First-principles data

α-quartz silica, defect pair of B on the Si site and Mg on the Si site, charge 0, spin 1/2, about C1 symmetry, nucleus: Si with 4 O at 1.56 to 1.64 Å, 4.0 Å from the atom with the most spin
functional: PBEsol on HSE06 geometries
remark: the isotropic part lacks core polarization
²⁹Si a_iso: 0.20 MHz
silicon-29 dipolar hyperfine coupling constant (A∥ − A_iso)/2: -0.26 MHz

hydroxylated α-Al2O3(0001) (15.3 bridging OH/nm²), band of the O-H stretch of hydrogen-bonded OH bonded to two Al (one mode per cell) at the reacting site before the step O-H* + MoF6 → O-MoF5* + HF, cell area 1.4 nm²
functional: PBEsol
remark: not checked against measurements; rough, from few k-points
integrated IR absorption intensity per cell, summed over both in-plane polarisations: 700 km/mol

wurtzite aluminum nitride, Ca on the Al site, total spin moment of 1 μB in the 0 charge state and 0 μB in the -1 charge state
functional: HSE06
remark: the carrier changes its orbital on the way; such barriers missed their lab check, and real ones can be far lower
Marcus activation energy for hole capture by the defect in charge state -1: 0.03 eV

Si2N• dangling-bond center near the nitrided SiO2/Si(001) interface, 1.9 Å into the amorphous SiO2 from interface 2, total charge -1, reaction: N-H + H in a bond of the channel → bare N + H2
functional: HISS + transition-state theory with a kT/h prefactor
remark: one path at one site in one model; the bonds that change differ from those named; not checked against measurements
log10 of the ZPE-corrected forward rate constant in s⁻¹ at 125 °C: -2.1
log10 of the ZPE-corrected forward rate constant in s⁻¹ at 400 °C: 4.2

gas-phase reaction e + CHF2O → HCOF + F⁺ + 2e, parent molecule: difluoromethoxy radical
functional: ωB97M-V//ωB97X-D3(BJ)
remark: not checked against measurements
thermodynamic threshold energy at 0 K: 18.58 eV

zinc-blende SiGe, defect pair of Ga on the Si site and a Si vacancy, ordered alloy, total magnetic moment 0 μB for q = -1 and 1 μB for q = -2
functional: r²SCAN
remark: the same atoms are lower as another defect; the spin is unsure; the pair isn't bound at some charges; such energies were too low in their lab check
vertical emission energy for recombination of a conduction band electron with the defect in charge state -1: 0.19 eV
optical ionization energy (vertical) for electron detrapping from charge -2: 0.32 eV
vertical transition energy for radiative hole capture, initial charge state -2: 0.46 eV
vertical optical ionization energy, hole to the valence band, initial charge state -1: 0.58 eV

amorphous InGaZnO4 of low density (5.53 g/cm³), O atom (bonded to 1 In and 2 Ga; 3.79 Å from the defect) at an O vacancy holding one H (charge +1; as H on metal; the missing O was bonded to 2 In, 1 Ga and 1 Zn; nearest metals Ga at 1.7 Å, Zn at 2.0 Å, In at 2.6 Å, In at 2.9 Å and Ga at 3.2 Å)
functional: LAK on r2SCAN geometries
remark: such values missed their lab check; a learned potential made the glass
¹⁷O quadrupole coupling constant (C_Q): 5.16 MHz

Ga-doped tetragonal (P42/nmc) Hf0.5Zr0.5O2 with Ga on 6.25% of cation sites and compensating vacancies on 1.56% of O sites, +2% biaxial strain relative to the polar phase's (111) plane, lowest-energy orientation for this phase, one Hf15Zr15Ga2O63 SQS cell
functional: HSE06 on r2SCAN+rVV10 geometries
remark: not checked against measurements; the tetragonal cell is distorted, and is tetragonal only on average
highest occupied level relative to that of the polar Pca2_1 film, aligned at the anions: -0.11 eV
anion-aligned conduction band edge, with the polar Pca21 film's conduction band edge as zero: 0.49 eV

amorphous In-Ga-Zn oxide (In:Ga:Zn = 1:2:1), O atom (bonded to 1 In, 1 Ga and 1 Zn at 1.87 to 2.03 Å), defect-free, quenched sample 3
functional: r²SCAN
remark: such values missed their lab check; a learned potential made the glass
¹⁷O quadrupole coupling constant (C_Q): 4.64 MHz
quadrupolar asymmetry parameter ηQ: 0.77

NiAl (Pm-3m), Mg on Ni's site at the antiphase boundary on (110), with a shift of 1/2[1-11], after sliding sideways from the ideal structure
functional: PBEsol on r2SCAN geometries
remark: not checked against measurements
segregation energy at the site closest to the fault plane (negative = bound): -0.429 eV

diamond cubic Si (Fd-3m), Zn on Si's site next to interstitial C, charge -1, spin 1/2, about C2v symmetry, nucleus: C with 2 Si at 1.79 to 1.80 Å and 1 Zn at 1.94 Å, part of the defect and with the most spin
functional: HSE06
remark: a lower, rearranged state exists
carbon-13 contact hyperfine coupling: 58.8 MHz
b(¹³C) (where A∥ = a + 2b): 49.9 MHz
Voronoi atomic spin population ρ: 0.591 electrons
atomic s spin population ρs (PAW sphere): 0.018 electrons
p-projected spin magnetization within the atom's PAW sphere: 0.292 electrons

amorphous indium gallium zinc oxide with an atomic ratio of In:Ga:Zn = 3:1:2, In atom (bonded to 6 O; 3.63 Å from the defect) at interstitial H (charge -1; as H on metal; nearest metals Ga at 1.7 Å, In at 1.9 Å, Zn at 2.2 Å, Ga at 3.0 Å and In at 3.4 Å)
functional: r²SCAN
remark: not checked against measurements; a learned potential made the glass; the structure isn't a minimum in HSE06; usually not the lowest form at this charge; without the cell's charged background, about 0.2 eV higher per unit of positive charge; with the core hole its sign may differ
In 1s BE shift (initial state only) vs. mean In BE of the defect-free film: 0.04 eV
initial-state In 1s core-level binding energy shift relative to the same atom in the defect-free structure: -0.01 eV

Br + Br system (two neutral atoms in free space), collision: head-on, energy: CM frame, electronic state: lowest found
functional: scalar-relativistic r2SCAN
remark: not checked against measurements
distance of closest approach at 1 eV: 1.836 Å
distance of closest approach at 3 eV: 1.754 Å
distance of closest approach at 10 eV: 1.592 Å
distance of closest approach at 30 eV: 1.381 Å
distance of closest approach at 100 eV: 1.105 Å
distance of closest approach at 300 eV: 0.844 Å

NHN(ads) on β-Mo2N(001) (Mo/N-term.)
functional: RPBE//rev-vdW-DF2
remark: the same calculation in rev-vdW-DF2 missed its lab check
formation energy referenced to gas-phase NH3 and H2: 0.97 eV

elementary step CH3C(O)NCH2* + O* → CH3C(O)NCH* + OH* on Rh(111)
functional: harmonic transition-state theory on RPBE//rev-vdW-DF2
common logarithm of the rate constant of the forward reaction in s⁻¹ per site, at 200 °C and unit coverages: -0.9
common logarithm of the rate constant of the forward reaction in s⁻¹ per site, at 300 °C and unit coverages: 1.6
common logarithm of the rate constant of the forward reaction in s⁻¹ per site, at 400 °C and unit coverages: 3.4
log10 kb (s⁻¹ per site, unit coverages) at 300 °C: 4.7

a single Ru adatom on Cu(111) with Mn in a quarter of its top layer
functional: transition-state theory on r2SCAN+rVV10 with PBEsol's prefactor
remark: not checked against measurements; functionals disagree on its spin; the added element's arrangement is assumed
per-path rate constant for hopping in the lowest-barrier direction at 25 °C: 2.6e+06 s⁻¹
per-path rate constant for hopping in the lowest-barrier direction at 100 °C: 3.8e+07 s⁻¹
per-path rate constant for hopping in the lowest-barrier direction at 250 °C: 8.4e+08 s⁻¹
per-path rate constant for hopping in the lowest-barrier direction at 400 °C: 4.7e+09 s⁻¹